Calculated properties

1. TlSbTe2(01-12) (R-3m)/RbHoS2(10-14) (R-3m): r2SCAN+rVV10 work of separation 0.37 J/m², shortest distance across 2.93 Å, interface dipole 0.55 eV